DFT results

Sc4RhCo2Hg in R-3m, -2.4% biaxial strain in the (0001) plane; DFT (PBEsol); lattice constant a 4.422 Å; lattice constant c 23.10 Å; density 7.656 g/cm³; mean distance to the nearest neighbour 2.711 Å; shortest distance from Hg to its first shell of neighbours 2.802 Å; longest distance from Hg to its first shell of neighbours 3.255 Å
hexagonal W2N3, +2.4% strain applied along the [0001] axis; r²SCAN+D3(BJ); calculated band gap 0.00 eV
Nb6V in R-3, -0.75% biaxial strain in the (0001) plane; r2SCAN meta-GGA; lattice constant a 12.10 Å; lattice constant c 2.859 Å; density 8.356 g/cm³; mean distance to the nearest neighbour 2.764 Å; shortest distance from Nb to its first shell of neighbours 2.764 Å; longest distance from Nb to its first shell of neighbours 3.318 Å
AgKO2 in No. 15; vdW-DF2; calculated smallest direct gap 1.077 eV
Hg3MgS2Se2 in No. 42, using the MgCd3S2Se2 cell parameters; revPBE0; calculated smallest direct gap 1.726 eV
Ni2TiSi6 in No. 164, ε_biax = -3% in the (0001) plane, all other strains zero; DFT (PBEsol); density of states within about 0.2 eV of the Fermi level 0.357 states/eV per atom; energy relative to the unstrained cell 31.71 meV/atom; mean in-plane stress, positive in tension -12.61 GPa
MgZn7Se7Te in No. 156; revPBE0; calculated smallest direct gap 2.234 eV
Sn2MgPbTe4 in No. 65; MACE-MPA-0 (machine-learned potential); volume 31.9 Å³/atom
Pd3V2 in No. 139, -3% strain applied along the [110] axis; r2SCAN meta-GGA; lattice constant a 2.686 Å; lattice constant c 19.52 Å; density 9.943 g/cm³; mean distance to the nearest neighbour 2.636 Å; shortest distance from Pd to its first shell of neighbours 2.624 Å; longest distance from Pd to its first shell of neighbours 2.902 Å
Fe2Mn2Sc4Si3Ge in No. 6, biaxially strained by -3% in the (010) plane; DFT (PBEsol); net magnetic moment 0.44 μB/atom
PbPt7 in No. 225, biaxially strained by -1% in the (110) plane; EAM (force field); energy relative to the unstrained cell 0.485 meV/atom; mean in-plane stress, positive in tension -0.396 GPa
Ru8W in No. 139, shear strain of +3% between the [001] and [110] directions; HSE06 hybrid DFT; calculated band gap 0.00 eV
Ni3Li7 in No. 12; N12; density of states within about 0.2 eV of the Fermi level 0.513 states/eV per atom
VBaNaF6 in No. 149, biaxially strained by +0.5% in the (0001) plane; sX-LDA; net magnetic moment 0.22 μB/atom
CoRh in P4/nmm; DFT (PBEsol); formation energy 0.06 eV/atom
PbSb2O6-type NiSb2O6, P = 6 GPa; r2SCAN meta-GGA; change in volume -3.790 %